Q: What does r2SCAN+rVV10 give for pseudomorphic Rh on Pt(100) (remark: this method missed its lab check on wetting)?
A: The energy per atom to add monolayer 1 from the unstrained bulk metal (negative if it wets) is 0.28 eV, the energy per atom to add monolayer 2 from the unstrained bulk metal is -0.03 eV, the change in surface energy from the first monolayer, against the bulk metal is 0.59 J/m², the binding energy per atom of the first monolayer against free atoms (positive if bound) is 5.51 eV and the energy per atom to bury the first monolayer under the substrate's top layer is -0.42 eV.

Q: What does RPBE give for Pt on Au(100) in pseudomorphic registry (remark: the same calculation in r2SCAN+rVV10 missed its lab check on wetting)?
A: The energy per atom to add monolayer 1 from the unstrained bulk metal (negative if it wets) is 0.71 eV, the energy per atom to add monolayer 2 from the unstrained bulk metal is 0.02 eV, the energy per atom to add monolayer 3 from the unstrained bulk metal is -0.01 eV, the change in surface energy from the first monolayer, against the bulk metal is 1.30 J/m², the binding energy per atom of the first monolayer against free atoms (positive if bound) is 4.12 eV and the energy per atom to bury the first monolayer under the substrate's top layer is -0.52 eV.

Q: What does rev-vdW-DF2 give for Fe on Nb(110) in pseudomorphic registry (remark: the same calculation in r2SCAN+rVV10 missed its lab check on wetting)?
A: The energy per atom to add monolayer 1 from the unstrained bulk metal (negative if it wets) is 0.30 eV, the energy per atom to add monolayer 2 from the unstrained bulk metal is 0.20 eV, the energy per atom to add monolayer 3 from the unstrained bulk metal is 0.41 eV, the change in surface energy from the first monolayer, against the bulk metal is 0.62 J/m², the binding energy per atom of the first monolayer against free atoms (positive if bound) is 4.74 eV and the energy per atom to bury the first monolayer under the substrate's top layer is -0.01 eV.

Task: estimate the RPBE result for Ti on Fe(100) in pseudomorphic registry (remark: the same calculation in r2SCAN+rVV10 missed its lab check on wetting).
Answer: energy per atom to add monolayer 1 from the unstrained bulk metal (negative if it wets) -0.44 eV, energy per atom to add monolayer 2 from the unstrained bulk metal 0.05 eV, energy per atom to add monolayer 3 from the unstrained bulk metal 0.09 eV, change in surface energy from the first monolayer, against the bulk metal -0.87 J/m², binding energy per atom of the first monolayer against free atoms (positive if bound) 5.26 eV and energy per atom to bury the first monolayer under the substrate's top layer 0.14 eV

Q: What does PBEsol give for Pd on Cu(111) in pseudomorphic registry (remark: the same calculation in r2SCAN+rVV10 missed its lab check on wetting)?
A: The energy per atom to add monolayer 1 from the unstrained bulk metal (negative if it wets) is -0.04 eV, the energy per atom to add monolayer 2 from the unstrained bulk metal is 0.39 eV, the energy per atom to add monolayer 3 from the unstrained bulk metal is 0.25 eV, the change in surface energy from the first monolayer, against the bulk metal is -0.10 J/m², the binding energy per atom of the first monolayer against free atoms (positive if bound) is 4.48 eV and the energy per atom to bury the first monolayer under the substrate's top layer is 0.12 eV.

Q: What does RPBE give for Al on Au(111) in pseudomorphic registry (remark: the same calculation in r2SCAN+rVV10 missed its lab check on wetting)?
A: The energy per atom to add monolayer 1 from the unstrained bulk metal (negative if it wets) is -0.16 eV, the energy per atom to add monolayer 2 from the unstrained bulk metal is -0.09 eV, the energy per atom to add monolayer 3 from the unstrained bulk metal is 0.03 eV, the change in surface energy from the first monolayer, against the bulk metal is -0.33 J/m², the binding energy per atom of the first monolayer against free atoms (positive if bound) is 3.31 eV and the energy per atom to bury the first monolayer under the substrate's top layer is -0.45 eV.

Q: What does r2SCAN+rVV10 give for pseudomorphic Co on Zn(0001) (remark: this method missed its lab check on wetting; the reference is hcp Co, though this method puts fcc lower)?
A: The energy per atom to add monolayer 1 from the unstrained bulk metal (negative if it wets) is 0.89 eV, the energy per atom to add monolayer 2 from the unstrained bulk metal is -0.08 eV, the energy per atom to add monolayer 3 from the unstrained bulk metal is 0.07 eV and the change in surface energy from the first monolayer, against the bulk metal is 2.46 J/m².

Task: estimate the r2SCAN+rVV10 result for Fe on Pt(111) in pseudomorphic registry (remark: this method missed its lab check on wetting; the slab's magnetism may be an artefact).
Answer: energy per atom to add monolayer 1 from the unstrained bulk metal (negative if it wets) 0.02 eV, energy per atom to add monolayer 2 from the unstrained bulk metal 0.05 eV, energy per atom to add monolayer 3 from the unstrained bulk metal 0.14 eV, change in surface energy from the first monolayer, against the bulk metal 0.04 J/m², binding energy per atom of the first monolayer against free atoms (positive if bound) 4.87 eV and energy per atom to bury the first monolayer under the substrate's top layer -0.95 eV

Q: What does rev-vdW-DF2 give for pseudomorphic Pt on Ta(110) (remark: the same calculation in r2SCAN+rVV10 missed its lab check on wetting)?
A: The energy per atom to add monolayer 1 from the unstrained bulk metal (negative if it wets) is -1.24 eV, the energy per atom to add monolayer 2 from the unstrained bulk metal is 0.36 eV, the energy per atom to add monolayer 3 from the unstrained bulk metal is 0.21 eV, the change in surface energy from the first monolayer, against the bulk metal is -2.59 J/m² and the energy per atom to bury the first monolayer under the substrate's top layer is 0.64 eV.

Q: What does rev-vdW-DF2 give for Pt on V(110) in pseudomorphic registry (remark: the same calculation in r2SCAN+rVV10 missed its lab check on wetting)?
A: The energy per atom to add monolayer 1 from the unstrained bulk metal (negative if it wets) is -1.00 eV, the energy per atom to add monolayer 2 from the unstrained bulk metal is 0.27 eV, the energy per atom to add monolayer 3 from the unstrained bulk metal is 0.35 eV, the change in surface energy from the first monolayer, against the bulk metal is -2.56 J/m² and the energy per atom to bury the first monolayer under the substrate's top layer is 0.70 eV.

Task: estimate the r2SCAN+rVV10 result for Al on Ru(0001) in pseudomorphic registry (remark: this method missed its lab check on wetting).
Answer: energy per atom to add monolayer 1 from the unstrained bulk metal (negative if it wets) -1.03 eV, energy per atom to add monolayer 2 from the unstrained bulk metal -0.18 eV, energy per atom to add monolayer 3 from the unstrained bulk metal 0.17 eV, change in surface energy from the first monolayer, against the bulk metal -2.62 J/m², binding energy per atom of the first monolayer against free atoms (positive if bound) 4.77 eV and energy per atom to bury the first monolayer under the substrate's top layer 0.17 eV

Task: estimate the RPBE result for pseudomorphic Ag on Au(111) (remark: the same calculation in r2SCAN+rVV10 missed its lab check on wetting).
Answer: energy per atom to add monolayer 1 from the unstrained bulk metal (negative if it wets) -0.01 eV, energy per atom to add monolayer 2 from the unstrained bulk metal -0.02 eV, energy per atom to add monolayer 3 from the unstrained bulk metal 0.00 eV, change in surface energy from the first monolayer, against the bulk metal -0.03 J/m², binding energy per atom of the first monolayer against free atoms (positive if bound) 2.03 eV and energy per atom to bury the first monolayer under the substrate's top layer -0.14 eV

Task: estimate the r2SCAN+rVV10 result for Ir on Pt(111) in pseudomorphic registry (remark: this method missed its lab check on wetting; the slab's magnetism may be an artefact).
Answer: energy per atom to add monolayer 1 from the unstrained bulk metal (negative if it wets) 0.60 eV, energy per atom to add monolayer 2 from the unstrained bulk metal -0.09 eV, energy per atom to add monolayer 3 from the unstrained bulk metal 0.00 eV, change in surface energy from the first monolayer, against the bulk metal 1.43 J/m², binding energy per atom of the first monolayer against free atoms (positive if bound) 6.98 eV and energy per atom to bury the first monolayer under the substrate's top layer -0.41 eV

Q: What does rev-vdW-DF2 give for pseudomorphic Al on Rh(100) (remark: the same calculation in r2SCAN+rVV10 missed its lab check on wetting)?
A: The energy per atom to add monolayer 1 from the unstrained bulk metal (negative if it wets) is -1.38 eV, the energy per atom to add monolayer 2 from the unstrained bulk metal is -0.16 eV, the energy per atom to add monolayer 3 from the unstrained bulk metal is 0.01 eV, the change in surface energy from the first monolayer, against the bulk metal is -3.03 J/m², the binding energy per atom of the first monolayer against free atoms (positive if bound) is 4.72 eV and the energy per atom to bury the first monolayer under the substrate's top layer is -0.41 eV.

Task: estimate the r2SCAN+rVV10 result for Cu on W(100) in pseudomorphic registry (remark: this method missed its lab check on wetting; the slab's magnetism may be an artefact).
Answer: energy per atom to add monolayer 1 from the unstrained bulk metal (negative if it wets) -0.52 eV, energy per atom to add monolayer 2 from the unstrained bulk metal -0.26 eV, energy per atom to add monolayer 3 from the unstrained bulk metal 0.26 eV, change in surface energy from the first monolayer, against the bulk metal -0.83 J/m², binding energy per atom of the first monolayer against free atoms (positive if bound) 4.65 eV and energy per atom to bury the first monolayer under the substrate's top layer 1.61 eV

Task: estimate the PBEsol result for W on Pd(111) in pseudomorphic registry (remark: the same calculation in r2SCAN+rVV10 missed its lab check on wetting).
Answer: energy per atom to add monolayer 1 from the unstrained bulk metal (negative if it wets) 0.66 eV, energy per atom to add monolayer 2 from the unstrained bulk metal 0.30 eV, energy per atom to add monolayer 3 from the unstrained bulk metal 0.42 eV, change in surface energy from the first monolayer, against the bulk metal 1.62 J/m², binding energy per atom of the first monolayer against free atoms (positive if bound) 8.49 eV and energy per atom to bury the first monolayer under the substrate's top layer -0.92 eV

Task: estimate the RPBE result for Ni on Rh(110) in pseudomorphic registry (remark: the same calculation in r2SCAN+rVV10 missed its lab check on wetting).
Answer: energy per atom to add monolayer 1 from the unstrained bulk metal (negative if it wets) -0.08 eV, energy per atom to add monolayer 2 from the unstrained bulk metal 0.19 eV, change in surface energy from the first monolayer, against the bulk metal -0.12 J/m², binding energy per atom of the first monolayer against free atoms (positive if bound) 4.21 eV and energy per atom to bury the first monolayer under the substrate's top layer 0.22 eV

Task: estimate the r2SCAN+rVV10 result for Rh on Fe(100) in pseudomorphic registry (remark: this method missed its lab check on wetting).
Answer: energy per atom to add monolayer 1 from the unstrained bulk metal (negative if it wets) -0.43 eV, energy per atom to add monolayer 2 from the unstrained bulk metal 0.51 eV, change in surface energy from the first monolayer, against the bulk metal -0.85 J/m², binding energy per atom of the first monolayer against free atoms (positive if bound) 6.22 eV and energy per atom to bury the first monolayer under the substrate's top layer 0.06 eV

Q: What does rev-vdW-DF2 give for Zn on Ag(111) in pseudomorphic registry (remark: the same calculation in r2SCAN+rVV10 missed its lab check on wetting)?
A: The energy per atom to add monolayer 1 from the unstrained bulk metal (negative if it wets) is -0.04 eV, the energy per atom to add monolayer 2 from the unstrained bulk metal is -0.02 eV, the energy per atom to add monolayer 3 from the unstrained bulk metal is -0.01 eV, the change in surface energy from the first monolayer, against the bulk metal is -0.08 J/m², the binding energy per atom of the first monolayer against free atoms (positive if bound) is 1.14 eV and the energy per atom to bury the first monolayer under the substrate's top layer is -0.04 eV.

Q: What does RPBE give for Mo on Ru(0001) in pseudomorphic registry (remark: the same calculation in r2SCAN+rVV10 missed its lab check on wetting)?
A: The energy per atom to add monolayer 1 from the unstrained bulk metal (negative if it wets) is 0.22 eV, the energy per atom to add monolayer 2 from the unstrained bulk metal is 0.32 eV, the energy per atom to add monolayer 3 from the unstrained bulk metal is 0.39 eV, the change in surface energy from the first monolayer, against the bulk metal is 0.54 J/m², the binding energy per atom of the first monolayer against free atoms (positive if bound) is 5.43 eV and the energy per atom to bury the first monolayer under the substrate's top layer is -0.33 eV.

Task: estimate the r2SCAN+rVV10 result for pseudomorphic V/fcc-Co(100) (remark: this method missed its lab check on wetting; the program warned about an electronic state).
Answer: energy per atom to add monolayer 1 from the unstrained bulk metal (negative if it wets) 0.30 eV, energy per atom to add monolayer 2 from the unstrained bulk metal -0.19 eV, change in surface energy from the first monolayer, against the bulk metal 0.79 J/m², binding energy per atom of the first monolayer against free atoms (positive if bound) 4.61 eV and energy per atom to bury the first monolayer under the substrate's top layer -0.26 eV

Task: estimate the r2SCAN+rVV10 result for Nb on Au(111) in pseudomorphic registry (remark: this method missed its lab check on wetting).
Answer: energy per atom to add monolayer 1 from the unstrained bulk metal (negative if it wets) 0.79 eV, energy per atom to add monolayer 2 from the unstrained bulk metal -0.08 eV, energy per atom to add monolayer 3 from the unstrained bulk metal 0.12 eV, change in surface energy from the first monolayer, against the bulk metal 1.73 J/m², binding energy per atom of the first monolayer against free atoms (positive if bound) 5.97 eV and energy per atom to bury the first monolayer under the substrate's top layer -0.87 eV

Task: estimate the rev-vdW-DF2 result for Re on Ta(110) in pseudomorphic registry (remark: the same calculation in r2SCAN+rVV10 missed its lab check on wetting).
Answer: energy per atom to add monolayer 1 from the unstrained bulk metal (negative if it wets) 0.11 eV, energy per atom to add monolayer 2 from the unstrained bulk metal 0.61 eV, energy per atom to add monolayer 3 from the unstrained bulk metal 0.16 eV, change in surface energy from the first monolayer, against the bulk metal 0.23 J/m², binding energy per atom of the first monolayer against free atoms (positive if bound) 7.97 eV and energy per atom to bury the first monolayer under the substrate's top layer -0.39 eV

Task: estimate the rev-vdW-DF2 result for Re on Pd(100) in pseudomorphic registry (remark: the same calculation in r2SCAN+rVV10 missed its lab check on wetting).
Answer: energy per atom to add monolayer 1 from the unstrained bulk metal (negative if it wets) 1.24 eV, energy per atom to add monolayer 2 from the unstrained bulk metal -0.25 eV, change in surface energy from the first monolayer, against the bulk metal 2.60 J/m², binding energy per atom of the first monolayer against free atoms (positive if bound) 6.84 eV and energy per atom to bury the first monolayer under the substrate's top layer -1.29 eV

Task: estimate the PBEsol result for pseudomorphic Pt on Pd(111) (remark: the same calculation in r2SCAN+rVV10 missed its lab check on wetting).
Answer: energy per atom to add monolayer 1 from the unstrained bulk metal (negative if it wets) -0.03 eV, energy per atom to add monolayer 2 from the unstrained bulk metal 0.03 eV, energy per atom to add monolayer 3 from the unstrained bulk metal 0.00 eV, change in surface energy from the first monolayer, against the bulk metal -0.09 J/m² and energy per atom to bury the first monolayer under the substrate's top layer -0.01 eV

Q: What does PBEsol give for pseudomorphic Al on bare TaC(100) (remark: the same calculation in r2SCAN+rVV10 missed its lab check on wetting)?
A: The energy per atom to add monolayer 1 from the unstrained bulk metal (negative if it wets) is 0.02 eV, the energy per atom to add monolayer 2 from the unstrained bulk metal is -0.01 eV, the energy per atom to add monolayer 3 from the unstrained bulk metal is 0.23 eV, the change in surface energy from the first monolayer, against the bulk metal is 0.03 J/m² and the binding energy per atom of the first monolayer against free atoms (positive if bound) is 3.79 eV.

Q: What does r2SCAN+rVV10 give for Zn on Cu(111) in pseudomorphic registry (remark: this method missed its lab check on wetting)?
A: The energy per atom to add monolayer 1 from the unstrained bulk metal (negative if it wets) is -0.38 eV, the energy per atom to add monolayer 2 from the unstrained bulk metal is -0.08 eV, the energy per atom to add monolayer 3 from the unstrained bulk metal is 0.04 eV, the change in surface energy from the first monolayer, against the bulk metal is -1.11 J/m², the binding energy per atom of the first monolayer against free atoms (positive if bound) is 2.07 eV and the energy per atom to bury the first monolayer under the substrate's top layer is 0.32 eV.

Task: estimate the PBEsol result for Mo on W(100) in pseudomorphic registry (remark: the same calculation in r2SCAN+rVV10 missed its lab check on wetting).
Answer: energy per atom to add monolayer 1 from the unstrained bulk metal (negative if it wets) -0.47 eV, energy per atom to add monolayer 2 from the unstrained bulk metal -0.01 eV, energy per atom to add monolayer 3 from the unstrained bulk metal -0.02 eV, change in surface energy from the first monolayer, against the bulk metal -0.75 J/m², binding energy per atom of the first monolayer against free atoms (positive if bound) 7.59 eV and energy per atom to bury the first monolayer under the substrate's top layer 0.43 eV

Task: estimate the RPBE result for pseudomorphic Hf on Mg(0001) (remark: the same calculation in r2SCAN+rVV10 missed its lab check on wetting).
Answer: energy per atom to add monolayer 1 from the unstrained bulk metal (negative if it wets) 0.92 eV, energy per atom to add monolayer 2 from the unstrained bulk metal -0.28 eV, energy per atom to add monolayer 3 from the unstrained bulk metal 0.10 eV, change in surface energy from the first monolayer, against the bulk metal 1.64 J/m², binding energy per atom of the first monolayer against free atoms (positive if bound) 4.97 eV and energy per atom to bury the first monolayer under the substrate's top layer -0.48 eV

Task: estimate the r2SCAN+rVV10 result for pseudomorphic Ru on Au(111) (remark: this method missed its lab check on wetting).
Answer: energy per atom to add monolayer 1 from the unstrained bulk metal (negative if it wets) 1.69 eV, energy per atom to add monolayer 2 from the unstrained bulk metal -0.07 eV, energy per atom to add monolayer 3 from the unstrained bulk metal 0.23 eV, change in surface energy from the first monolayer, against the bulk metal 3.71 J/m², binding energy per atom of the first monolayer against free atoms (positive if bound) 4.98 eV and energy per atom to bury the first monolayer under the substrate's top layer -0.61 eV

Task: estimate the PBEsol result for Re on Os(0001) in pseudomorphic registry (remark: the same calculation in r2SCAN+rVV10 missed its lab check on wetting).
Answer: energy per atom to add monolayer 1 from the unstrained bulk metal (negative if it wets) -0.13 eV, energy per atom to add monolayer 2 from the unstrained bulk metal -0.05 eV, energy per atom to add monolayer 3 from the unstrained bulk metal -0.06 eV, change in surface energy from the first monolayer, against the bulk metal -0.32 J/m², binding energy per atom of the first monolayer against free atoms (positive if bound) 8.91 eV and energy per atom to bury the first monolayer under the substrate's top layer -0.25 eV

Task: estimate the RPBE result for Al on Pt(100) in pseudomorphic registry (remark: the same calculation in r2SCAN+rVV10 missed its lab check on wetting).
Answer: energy per atom to add monolayer 1 from the unstrained bulk metal (negative if it wets) -1.23 eV, energy per atom to add monolayer 2 from the unstrained bulk metal -0.28 eV, energy per atom to add monolayer 3 from the unstrained bulk metal -0.01 eV, change in surface energy from the first monolayer, against the bulk metal -2.48 J/m², binding energy per atom of the first monolayer against free atoms (positive if bound) 4.39 eV and energy per atom to bury the first monolayer under the substrate's top layer -1.49 eV